Computed values

Within HSE06 on r2SCAN+rVV10 geometries, wurtzite-type Al0.67Sc0.33N with gallium substituted on 8.33% of the cation sites (cell relaxed to zero stress, single Al28Sc16Ga4N48 SQS, lowest-energy polarization inversion path found with no imposed uniformity, 48 f.u.) is found to have a calculated Eg (at the transition state) of 4.09 eV.

Within GGA-PBEsol, sphalerite-structure AlN:(Ca,V) with 8.33 at.% Ca and 4.17 at.% V relative to all cations (0 GPa, Al42Ca4V2N48 quasirandom supercell, single configuration) (remark: the same calculation in HSE06 missed its lab check) is found to have a calculated Eg (counting any defect levels) of 0.47 eV.

wurtzite-type GaN with lutetium substituted on 8.33% of the cation sites ((0001) film, +2% biaxial strain, Ga44Lu4N48 SQS cell, homogeneous polarization switching via the h-BN-like structure) was studied in HSE06 on r2SCAN+rVV10 geometries, where its calculated Eg (at the transition state) equals 2.79 eV.

an anatase TiO2 supercell of 8 formula units with 1 Dy substituting for Ti and 1 F for O (most stable configuration found, cell and ions fully relaxed, Cm symmetry) was studied in HSE06 on r2SCAN+rVV10 geometries (remark: not checked against measurements; the anatase cell is probably only metastable; 4f levels left out), where its calculated Eg equals 3.66 eV.

Within HSE06 on r2SCAN+rVV10 geometries, Gd-doped polar orthorhombic Hf0.5Zr0.5O2 (Pca2₁) with Gd on 6.25% of cation sites and charge-compensating vacancies on 1.56% of O sites (0% biaxially strained (111) film, disorder represented by a single Hf15Zr15Gd2O63 SQS, concerted polarization flip via Pbcm as the oxygens pass between cations from one side of their plane to the other) (remark: 4f levels left out) is found to have a calculated Eg (at the transition state) of 4.94 eV.

Within HSE06 on r2SCAN+rVV10 geometries, wurtzite AlN co-doped with Ca (8.33% of cation sites) and Si (8.33% of cation sites) ((0001) film, biaxial strain ε = 0%, one Al40Ca4Si4N48 quasirandom cell, lowest-lying unconstrained +P to −P path found, 48 f.u.) is found to have a calculated Eg (at the transition state) of 4.20 eV.

Within HSE06 on r2SCAN+rVV10 geometries, anatase TiO2 with 4 Ge for Ti in 8 formula units (one quasi-random cell, stress-free, space group P2221) (remark: not checked against measurements) is found to have a calculated Eg of 3.87 eV.

Within r²SCAN, La,Ta-codoped polar orthorhombic ZrO2 (Pca2₁) with 6.25% La and 6.25% Ta on the cation sites (0 GPa, Zr28La2Ta2O64 quasirandom supercell, single configuration) (remark: not checked against measurements) is found to have a calculated Eg (counting any defect levels) of 4.12 eV.

polar orthorhombic (Pca21) ZrO2 with Ti on 6.25% of the cation sites (clamped to the polar phase's (111) plane at -3% biaxial strain, in its own lowest orientation, one quasi-random Zr30Ti2O64 cell) was studied in DFT-LDA (remark: not checked against measurements), where its calculated Eg (counting any defect levels) equals 3.14 eV.

Within r²SCAN, Sc-doped Pbcn Hf0.5Zr0.5O2 (6.25 cat.% Sc) with compensating O vacancies on 1.56% of O sites (polar-phase (001) in-plane lattice, ε∥ = -2%, this phase in its lowest-energy epitaxial orientation, single quasirandom Hf15Zr15Sc2O63 supercell) (remark: not checked against measurements) is found to have a calculated Eg (counting any defect levels) of 4.22 eV.

Ni-doped polar orthorhombic ZrO2 (Pca2₁) with Ni on 6.25% of cation sites and charge-compensating vacancies on 3.12% of O sites (stress-free, one Zr30Ni2O62 SQS, homogeneous ferroelectric reversal, oxygen shifting across the cation planes via the Pbcm phase) was studied in HSE06 on r2SCAN+rVV10 geometries, where its calculated Eg (at the transition state) equals 4.51 eV.

single-layer HfSe2 stacked on polar single-layer CuInP2Se6 (√3×√3/1×1 supercell, twist angle 30°, polar layer strained to match, its polarization pointing away from HfSe2, which is on its Cu-free side) was studied in HSE06 on r2SCAN+rVV10 geometries (remark: not checked against measurements), where its calculated Eg equals 1.28 eV.

perovskite CaTiO3 with 1 Mg_Ti and 2 Ta_Ti substitutions in 8 formula units (most stable arrangement identified, P1 cell fully relaxed at 0 GPa) was studied in HSE06 on r2SCAN+rVV10 geometries (remark: not checked against measurements), where its calculated Eg equals 3.93 eV.

Within DD-PBE0 on r2SCAN+rVV10 geometries, TiO2 in the rutile structure with Zr occupying 1 of the Ti sites in 16 formula units (stress-free, space group Fmmm) (remark: not checked against measurements; its symmetry isn't settled) is found to have a calculated Eg of 3.04 eV.

Within HSE06 on r2SCAN+rVV10 geometries, La-doped polar orthorhombic Hf0.5Zr0.5O2 (Pca2₁) with La on 6.25% of cation sites and charge-compensating vacancies on 1.56% of O sites (stress-free, single Hf15Zr15La2O63 special quasirandom structure, collective polarization reversal through the nonpolar tetragonal intermediate) (remark: the tetragonal structure is distorted) is found to have a calculated Eg (at the transition state) of 5.53 eV.

wurtzite-type Al0.75Sc0.25N with gallium substituted on 8.33% of the cation sites ((0001) film, 0% biaxial strain, Al32Sc12Ga4N48 SQS cell, homogeneous polarization switching via the h-BN-like structure) was studied in HSE06 on r2SCAN+rVV10 geometries, where its calculated Eg (at the transition state) equals 2.92 eV.

Within DFT-LDA, polar orthorhombic (Pca21) ZrO2 ((011) film at +2% biaxial strain) (remark: not checked against measurements) is found to have a calculated Eg of 3.82 eV.

Within HSE06 on r2SCAN+rVV10 geometries, perovskite SrTiO3 with 1 substitutional In_Ti and 1 interstitial H in 8 formula units (most stable arrangement identified, P1 cell fully relaxed at 0 GPa) (remark: not checked against measurements) is found to have a calculated Eg of 3.57 eV.

rutile TiO2 with 2 Ti replaced by Al and 1 oxygen vacancy in a supercell of 8 formula units (lowest-energy arrangement considered, (101) film with in-plane lattice parameters fixed to those of RuO2, SG P1) was studied in HSE06 on r2SCAN+rVV10 geometries (remark: not checked against measurements), where its calculated Eg equals 3.82 eV.

Within DFT-LDA, layered hexagonal Al0.75Sc0.25N doped with 8.33 cat% La, held flat (in-plane lattice fixed to that of wurtzite (0001) at +3% biaxial strain, one Al32Sc12La4N48 special quasirandom structure) (remark: the same calculation in HSE06 missed its lab check) is found to have a calculated Eg (counting any defect levels) of 1.38 eV.

La–Gd co-doped polar o-phase HfO2 (Pca2_1) with La on 3.12% and Gd on 3.12% of cation sites, compensated by vacancies on 1.56% of O sites (at zero stress, one Hf30LaGdO63 SQS realization, spatially uniform switching, roles of polar and spacer layers exchanged) was studied in HSE06 on r2SCAN+rVV10 geometries (remark: another path to the same state is lower; 4f levels left out), where its calculated Eg (at the transition state) equals 5.11 eV.

wurtzite GaN co-doped with Zn (4.17% of cation sites) and Nb (2.08% of cation sites) (cell relaxed to zero stress, single Ga45Zn2NbN48 SQS, lowest-energy polarization inversion path found with no imposed uniformity, 48 f.u.) was studied in HSE06 on r2SCAN+rVV10 geometries, where its calculated Eg (at the transition state) equals 2.93 eV.

tin-doped Hf0.5Zr0.5O2 in the polar Pca2_1 phase, Sn on 18.8% of cation sites (0 GPa, Hf13Zr13Sn6O64 quasirandom supercell, single configuration) was studied in HSE06 on r2SCAN+rVV10 geometries (remark: not checked against measurements), where its calculated Eg (counting any defect levels) equals 5.16 eV.

layered hexagonal GaN doped with 4.17 cat% Y, held flat (0 GPa, Ga46Y2N48 quasirandom supercell, single configuration) was studied in r²SCAN (remark: the same calculation in HSE06 missed its lab check), where its calculated Eg (counting any defect levels) equals 1.80 eV.